{"compound": "amorphous InGaZnO4 with a low mass density of 5.24 g cm⁻³", "system": "O atom (bonded to 2 In and 2 Zn at 1.89 to 2.38 Å), defect-free, quenched sample 3", "method": "DFT-r2SCAN", "remark": "such values missed their lab check; a learned potential made the glass", "C_Q (e²qQ/h) of ¹⁷O [MHz]": -2.21, "quadrupolar asymmetry parameter η_Q": 0.86}
{"compound": "a-In-Ga-O (cation ratio In:Ga = 3:1)", "system": "O atom (bonded to 4 In at 2.09 to 2.39 Å), defect-free, quenched sample 1", "method": "HSE06 on r²SCAN geometries", "remark": "such values missed their lab check; a learned potential made the glass", "C_Q (e²qQ/h) of ¹⁷O [MHz]": 3.17}
{"compound": "amorphous In-Ga-Zn oxide (In:Ga:Zn = 2:2:1)", "system": "O atom (bonded to 2 In and 2 Zn at 1.97 to 2.27 Å), defect-free, quenched sample 1", "method": "LAK on r²SCAN geometries", "remark": "such values missed their lab check; a learned potential made the glass", "C_Q (e²qQ/h) of ¹⁷O [MHz]": -1.40}
{"compound": "non-crystalline In–Ga–Zn oxide with [In]:[Ga]:[Zn] = 3:1:1", "system": "O atom (bonded to 4 In; 3.88 Å from the defect) at interstitial H (charge -1; as a hydroxyl; nearest metals Zn at 2.5 Å, Ga at 2.5 Å, Zn at 2.5 Å, In at 2.6 Å and In at 2.8 Å)", "method": "LAK on r²SCAN geometries", "remark": "such values missed their lab check; a learned potential made the glass; it may ionize in a larger cell; metals trap two of the electrons, and in HSE06 such forms are almost never as stable as charge +1; includes a lasting rearrangement of the glass", "C_Q (e²qQ/h) of ¹⁷O [MHz]": 3.07}
{"compound": "a-In-Ga-O (cation ratio In:Ga = 1:5)", "system": "O atom (bonded to 3 Ga; 1.59 Å from the defect) at an O vacancy (charge +2; the missing O was bonded to 3 Ga; nearest metals Ga at 2.0 Å, Ga at 2.1 Å, Ga at 2.5 Å, In at 3.0 Å and Ga at 3.3 Å)", "method": "LAK on r²SCAN geometries", "remark": "such values missed their lab check; a learned potential made the glass", "C_Q (e²qQ/h) of ¹⁷O [MHz]": 5.95}
{"compound": "non-crystalline In–Ga–Zn oxide with [In]:[Ga]:[Zn] = 5:1:3", "system": "O atom (bonded to 3 In; 3.99 Å from the defect) at an O vacancy holding two H (charge +2; as one H on metal and a hydroxyl; the missing O was bonded to 3 In and 1 Zn; nearest metals In at 2.0 Å, In at 2.5 Å, In at 2.6 Å, Zn at 2.6 Å and In at 3.6 Å)", "method": "HSE06 on r²SCAN geometries", "remark": "such values missed their lab check; a learned potential made the glass", "C_Q (e²qQ/h) of ¹⁷O [MHz]": 3.90}
{"compound": "a-In-Ga-O (cation ratio In:Ga = 2:1)", "system": "O atom (bonded to 3 In and 1 Ga at 1.88 to 2.50 Å), defect-free, quenched sample 2", "method": "HSE06 on r²SCAN geometries", "remark": "such values missed their lab check; a learned potential made the glass", "C_Q (e²qQ/h) of ¹⁷O [MHz]": -1.74}
{"compound": "a-In-Ga-O (cation ratio In:Ga = 1:1)", "system": "O atom (bonded to 1 In and 3 Ga at 1.88 to 2.34 Å), defect-free, quenched sample 3", "method": "r²SCAN with semicore states", "remark": "such values missed their lab check; a learned potential made the glass; the sign means little, as η is near 1", "C_Q (e²qQ/h) of ¹⁷O [MHz]": -3.24}
{"compound": "non-crystalline In–Ga–Zn oxide with [In]:[Ga]:[Zn] = 1:1:2", "system": "O atom (bonded to 2 In and 2 Zn; 2.88 Å from the defect) at interstitial H (charge +1; as a hydroxyl; nearest metals Zn at 2.4 Å, Zn at 2.6 Å, Zn at 2.9 Å, In at 2.9 Å and In at 3.4 Å)", "method": "LAK on r²SCAN geometries", "remark": "such values missed their lab check; a learned potential made the glass; the sign means little, as η is near 1", "C_Q (e²qQ/h) of ¹⁷O [MHz]": -1.67}
{"compound": "amorphous In-Zn oxide (In:Zn = 5:1)", "system": "O atom (bonded to 1 In and 2 Zn; 3.29 Å from the defect) at interstitial H (charge +1; as a hydroxyl; nearest metals Zn at 2.6 Å, In at 2.7 Å, Zn at 2.8 Å, In at 2.9 Å and In at 3.2 Å)", "method": "LAK on r²SCAN geometries", "remark": "such values missed their lab check; a learned potential made the glass", "C_Q (e²qQ/h) of ¹⁷O [MHz]": 4.90}
{"compound": "a-In-Zn-O (cation ratio In:Zn = 1:1)", "system": "O atom (bonded to 2 In and 1 Zn; 2.50 Å from the defect) at an O vacancy holding one H (charge -1; as H on metal; the missing O was bonded to 4 In; nearest metals In at 1.9 Å, In at 2.1 Å, In at 2.3 Å, In at 2.6 Å and Zn at 3.1 Å)", "method": "LAK on r²SCAN geometries", "remark": "such values missed their lab check; a learned potential made the glass; it may ionize in a larger cell; metals trap two of the electrons, and in HSE06 such forms are almost never as stable as charge +1", "C_Q (e²qQ/h) of ¹⁷O [MHz]": 4.65}
{"compound": "non-crystalline In–Ga–Zn oxide with [In]:[Ga]:[Zn] = 1:2:1", "system": "O atom (bonded to 4 Zn; to 3 Zn without the defect; 2.32 Å from the defect) at an O vacancy holding two H (charge 0; as two H on metals; the missing O was bonded to 1 In, 2 Ga and 1 Zn; nearest metals Zn at 1.9 Å, Ga at 2.0 Å, In at 2.2 Å, Ga at 3.0 Å and Ga at 3.2 Å)", "method": "DFT-r2SCAN", "remark": "such values missed their lab check; a learned potential made the glass; includes a lasting rearrangement of the glass", "C_Q (e²qQ/h) of ¹⁷O [MHz]": 2.10, "quadrupolar asymmetry parameter η_Q": 0.29}